Simulation summary

formula	case	theory	remark	result
H2O adsorbed on Ir(111) precovered with 9.7 O per nm²	1.03 nm² cell	rev-vdW-DF2	this method missed its lab check on clean surfaces; the layer rearranges into a higher form than its reference, and a lower one may exist; the search may have missed a lower arrangement of the layer	ΔE_ads (negative for stable adsorption) -0.32 eV; change in adsorption energy relative to the clean surface (positive = weaker binding) 0.21 eV
O_i in amorphous In₂O₃	at a site where it rests at charge 0 as a peroxide ion, with O bonded to In at 2.13 Å, and O bonded to In at 2.11 Å, In at 2.17 Å	HSE06	a learned potential made the glass; not checked against measurements, and a related check on crystals missed; one site in one model; includes a lasting rearrangement of the glass	(0/2-) level relative to the valence band maximum 1.58 eV
amorphous indium gallium zinc oxide with an atomic ratio of In:Ga:Zn = 2:1:3	O atom (bonded to 2 In, 1 Ga and 1 Zn; 3.40 Å from the defect) at an O vacancy holding one H (charge -1; as H on metal; the missing O was bonded to 2 In and 1 Zn; nearest metals Zn at 1.8 Å, In at 2.1 Å, In at 2.3 Å, In at 3.3 Å and In at 3.4 Å)	r2SCAN	such values missed their lab check; a learned potential made the glass; metals trap two of the electrons, and in HSE06 such forms are almost never as stable as charge +1; includes a lasting rearrangement of the glass	nuclear quadrupole coupling constant C_Q of ¹⁷O 3.99 MHz; η (EFG) 0.50
interstitial H in a stack of monoclinic HfO2(010) between Pt(111) electrodes	8.8 Å from the electrode's outer plane at interface 2, in the monoclinic HfO2, 9.4×10¹³ per cm²	r2SCAN	one site in one model; only one void was searched; not checked against measurements	formation energy with EF at the electrode Fermi level, relative to H₂ molecules 0.65 eV
methyl-terminated amorphous SiO₂ with residual OH (2.8 Si-CH₃ and 1.4 OH per nm²), a model of SiOCH	SiH2I2 adsorbed on a full inhibitor layer of (dimethylamino)trimethylsilane (bound by SiMe3(NMe2) + H* → SiC3H9* + C2H7N; 0.7 per nm²), 1.45 nm² cell	HSE06-D3(BJ)//r2SCAN+rVV10	not checked against measurements; one patch of a glass that a learned potential made; the slab may have a lower form	adsorption energy of the intact molecule, negative when bound -0.79 eV
atomic S on the Si-terminated CoSi2(111) surface	2.0 S atoms/nm², most stable site	rev-vdW-DF2	-	vertical offset of S above the highest atoms of the clean substrate 1.47 Å; distance from the sulfur atom to its nearest cobalt neighbor 2.29 Å; distance from the sulfur atom to its nearest silicon neighbor 2.32 Å; net charge on sulfur (Bader partitioning) -0.89 e
amorphous indium gallium zinc oxide with an atomic ratio of In:Ga:Zn = 3:1:1	Zn atom (neighbours O at 1.91, 1.99 and 2.00 Å; H at 1.62 Å; nearest metal In at 3.01 Å; 1.62 Å from the defect) at an O vacancy holding one H (charge -1; as H on metal; the missing O was bonded to 2 In and 1 Zn; nearest metals Ga at 1.1 Å, Zn at 1.8 Å, Zn at 2.0 Å, In at 3.3 Å and Zn at 3.4 Å)	r2SCAN	not checked against measurements; a learned potential made the glass; it may ionize in a larger cell; metals trap two of the electrons, and in HSE06 such forms are almost never as stable as charge +1; without the cell's charged background, about 0.2 eV higher per unit of positive charge; with the core hole its sign may differ	initial-state Zn 1s core-level shift (CLS) from the mean Zn binding energy in the defect-free film 0.43 eV; Zn 1s binding energy shift without final-state effects, relative to the same atom in the absence of the defect 0.40 eV
SiHCl3 adsorbed on Si-terminated NiSi2(111)	-	optB88-vdW//rev-vdW-DF2	the same calculation in rev-vdW-DF2 missed its lab check on binding energies	ΔG of adsorption at 200 °C and a pressure of 10 Pa, harmonic adsorbate model 0.69 eV; ΔG of adsorption at 300 °C and a pressure of 10 Pa, harmonic adsorbate model 0.92 eV; ΔG of adsorption at 400 °C and a pressure of 10 Pa, harmonic adsorbate model 1.15 eV